First-principles data

Formula; System; Method; Remark; Result
bare Si(100) slab with p(2×2) dimer buckling; "N atom (in C4H10N; bonded to 2 C, and to Si of the surface) of reacted Ta(NtBu)(NEt2)3 (split into C12H29N3Ta (on Si) and C4H10N (on Si)), coverage 0.42 per nm²"; r2SCAN+rVV10; other products may be lower; "bond distance R(N–C) 1.45 Å; d(N–Si_surf) 1.73 Å; height relative to the topmost heavy atom of the surface before adsorption 1.3 Å"
hydroxylated m-HfO2(-111) slab with 2.3 singly coordinated and 2.3 bridge-bonded OH groups per nm² of surface; "N atom (in C4H12N2Sn; bonded to 2 C and Sn) of the adsorbed product of the step O-H* + O-Sn(NMe2)3* → (O)2Sn(NMe2)2* + HNMe2 (earlier: Sn(NMe2)4 binds at O-H and loses NMe2 as HNMe2), coverage 0.76 per nm²"; r2SCAN+rVV10; the product may have lower forms; "bond distance R(N–C) 1.45 Å; bond distance R(N–Sn) 2.02 Å; height relative to the topmost heavy atom of the surface before adsorption 2.4 Å"
SiO2 (amorphous, dried, strained and exposed Si, free OH: 1.4/nm²); "N atom (bonded to 2 C and Zr; one of 2 alike) of intact adsorbed Zr(NMe2)4, coverage 0.69 per nm²"; r2SCAN+rVV10; "one small patch, and a learned potential made the glass; the surface is metastable, as it has a lower form"; "bond distance R(N–C) 1.45 Å; bond distance R(N–Zr) 2.03 Å; height relative to the topmost heavy atom of the surface before adsorption 2.3 Å"
H_fcc/Ru(0001) at θ_H = 1; N atom (bonded to 3 C and Al) of intact adsorbed AlH3(NMe3), coverage 0.99 per nm²; r2SCAN+rVV10; -; "bond distance R(N–C) 1.48 Å; bond distance R(N–Al) 2.12 Å; height relative to the topmost heavy atom of the surface before adsorption 3.9 Å"
Ge(100)-(2×1), with one OH and one H on each dimer, and every OH on the same side of the row; "N atom (in C4H13N2Si; bonded to 2 C and Si; accepting an H bond from O) of the adsorbed product of the step O-H* + SiH(NMe2)3 → O-SiH(NMe2)2* + HNMe2, coverage 0.78 per nm²"; r2SCAN+rVV10; the product may have lower forms; "bond distance R(N–C) 1.46 Å; bond distance R(N–Si) 1.73 Å; H···A distance as acceptor A in O–H···A 1.85 Å; height relative to the topmost heavy atom of the surface before adsorption 1.6 Å"
β-Si3N4(0001) (6.0 NH2/nm², 6.0 NH/nm²); "N atom (in C8H20N3W; bonded to C and W; one of 2 alike) of the adsorbed product of the step N-W(NtBu)2(NMe2)* + NH3 → N-W(NtBu)2(NH2)* + HNMe2 (earlier: W(NtBu)2(NMe2)2 binds at N-H and loses NMe2 as HNMe2), coverage 0.67 per nm²"; r2SCAN+rVV10; the product may have lower forms; "bond distance R(N–C) 1.45 Å; bond distance R(N–W) 1.78 Å; height relative to the topmost heavy atom of the surface before adsorption 2.4 Å"